Calculated properties

r²SCAN+rVV10 predicts that Cd3ZnSe3Te (Cm) has an average electron effective mass of 0.10 m0. r²SCAN predicts that CaMgGa3 (I-4m2) has an E_form of -0.44 eV per atom. rMS-RPBEl predicts that a (100)-cut slab of Ni₂Zr₂Sb (approximately 10 Å thick, indexed in the ordered unit cell, with Au on the outermost Ni sites) has a near-Fermi-level density of states (DOS, window half-width ≈ 0.2 eV) of 0.600 states/eV per atom. PBEsol+DMFT predicts that layered perovskite VSr₂O₄ has a largest paramagnetic-state d-shell local moment at long times of 0.666 Bohr magnetons and an instantaneous d-shell moment (maximum over sites) of 1.575 Bohr magnetons. HSE predicts that neutral sulfur on the germanium site (site 3 of 5) in monoclinic Ge₈S₃Te₅ (Cm, no. 8) (32-atom supercell) has a computed widest band gap in the vicinity of the Fermi level of 0.323 eV and a computed energy gap between occupied and unoccupied states of 0.323 eV. r²SCAN predicts that antimony on the tin site in rhombohedral SnBi₂CaO₆ (R3, no. 146) (1 of 4 replaced) has a cell length a of 5.901 Å, a c-axis lattice parameter of 14.71 Å, an average distance from the impurity site to the 6 nearest atoms of 2.008 Å and a relative change in mean atomic volume of -0.291 %. MACE-MPA-0 (machine-learned potential) predicts that inverse Heusler CoFe₂Ge(1 1 0) (8.0 Å thick film) has a surface energy per unit area of 1.79 J/m^2. r²SCAN gives a neutral lanthanum-site vacancy (16-fold site) in monoclinic Ni₂PtLa (C2/m, no. 12) (36-atom supercell) an average nearest-neighbor outward relaxation at the defect site of -0.058 Å and a maximum change in position of a host atom of 0.558 Å.